DFT results

With r2SCAN, we obtain for Nb6GaC4 (space group No. 63) a lightness (L*) of 77, a CIELAB red-green coordinate a* of -1, a CIELAB yellow-blue coordinate b* of 3 and a chroma (C*ab) of 3.